Simulation summary

compound; symmetry; system; theory; remark; result; measured
MnPd5; P-62m; -; DFT (PBEsol); not the ground state; "transverse speed of sound in a polycrystal 2.167 km/s; elastic Debye temperature 298.4 K"; -
Al4AsS3; I4/mmm; -; hybrid DFT (HSE06); -; lowest optical phonon at the zone centre (negative if imaginary) 70.84 cm⁻¹; -
ZrTi2S5Se; Cm; -; rVV10; without LO-TO splitting; highest zone-center phonon 342 cm⁻¹; -
intermetallic NiAu₄Cu₂; I4/mmm; -; hybrid DFT (HSE06); -; formation energy 0.05 eV per atom; -
Cd2ZnSe2Te; Imm2; -; hybrid DFT (HSE06); -; calculated band gap 1.37 eV; -
cadmium indium lead oxide CdIn₂PbO₆; R3̄; -; M06; -; calculated smallest direct gap 2.048 eV; -
Zr2CoNi; P21/m; -0.5% biaxial strain in the (001) plane; DFT (r2SCAN); -; "longest distance from Co to its first shell of neighbours 2.791 Å; strain normal to the (001) plane 0.703 %"; -
intermetallic HfVAl; P4/nmm; -; PET-OMat-S (machine-learned potential); -; formation energy -0.19 eV per atom; -
tantalum titanium carbide TaTiC₂; Pmmn; -; DFT (r2SCAN); -; "density 9.855 g/cm³; mean distance to the nearest neighbour 2.185 Å; lattice constant a 3.112 Å; lattice constant b 4.406 Å; lattice constant c 6.214 Å; mean distance from the Ti site to its 6 nearest neighbours 2.193 Å"; -
ZnSiAs2; R3m; -1% biaxial strain in the (11-20) plane; hybrid DFT (HSE06); -; "density of states within about 0.2 eV of the Fermi level 0.040 states/eV per atom; energy relative to the unstrained cell 1.730 meV/atom; mean in-plane stress, positive in tension -1.280 GPa"; -
pyrite-type osmium(IV) oxide; -; -; hybrid DFT (HSE06); -; density of states within about 0.4 eV of the Fermi level 0.280 states/eV per atom; -
KInSi2O6; C2/c; -; MACE-MPA-0 (machine-learned potential); -; volume 12.8 Å³ per atom; -
titanium platinum silicide TiPtSi; F4̄3m; -; hybrid DFT (HSE06); -; calculated band gap 1.70 eV; -
YScO2H2; P-4m2; -; DFT (r2SCAN); without LO-TO splitting; highest zone-center phonon 1253 cm⁻¹; -
B5P2AsSb2; C2; -; DFT-LDA; -; calculated band gap 1.11 eV; -
calcium magnesium rhodium germanide CaMgRh₂Ge₂; P3̄m1; -; DFT-LDA; -; formation energy -0.71 eV per atom; -
alpha-Sn; Fd-3m; +1.5% biaxial strain in the (001) plane; PET-MAD-S 1.6 (machine-learned potential); -; "mean lattice thermal conductivity at 300 K 17.08 W/(m K); lattice thermal conductivity across the c axis at 300 K 17.66 W/(m K); lattice thermal conductivity along the c axis at 300 K 15.92 W/(m K); mean lattice thermal conductivity at 300 K with a single isotope of each element 18.00 W/(m K)"; "unstrained Sn (I41/amd): thermal conductivity 65.7 W/(m K) (291 K); unstrained Sn (β (white tin), I41/amd): thermal conductivity 0.527 W/(cm K), or 52.7 W/(m K) (single crystal, along c, 273.2 K); unstrained Sn (β, I41/amd): thermal conductivity 74 W/(m K) (single crystal, in the basal plane, 298 K)"
intermetallic Nb₅Ir; Cmmm; in the V₅Ir lattice; WC; -; density of states within about 0.2 eV of the Fermi level 0.601 states/eV per atom; -
NaMg2InSe4; I-42m; -; hybrid DFT (HSE06); -; formation energy -1.17 eV per atom; -
Co2ZnSi; Cmmm; -; PBEsol+DMFT; -; calculated band gap 0.00 eV; -
thallium sodium iridium fluoride Tl₂NaIrF₆; Fm3̄m; -; PET-MAD-S 1.6 (machine-learned potential); -; formation energy -2.11 eV per atom; -
As1 Bi1 O1 Sr4; I4mm; in the Sr₄PBiO lattice; DFT (r2SCAN); -; "lowest optical phonon at the zone centre (negative if imaginary) 63.09 cm⁻¹; mean electronic relative permittivity 7.349; long-wavelength refractive index (mean over directions) 2.711"; -
Nb2NiSi2; P4/mbm; -; DFT (PBEsol); -; "lowest optical phonon at the zone centre (negative if imaginary) 115.9 cm⁻¹; resistivity from phonons at 300 K (in the basal plane) 41.38 μΩ cm; resistivity from phonons at 300 K (along c) 46.73 μΩ cm; electron-phonon coupling constant λ 0.432; electrons' mean free path at 300 K 4.172 nm"; -
wurtzite beryllium monoxide; -; sheared by +2.25% between the [11̄00] and [112̄0] axes; r2SCAN+D3(BJ)-ATM; without LO-TO splitting; highest zone-center phonon 902 cm⁻¹; unstrained BeO (bromellite, P63mc): highest zone-centre phonon 1097 cm⁻¹ (Raman)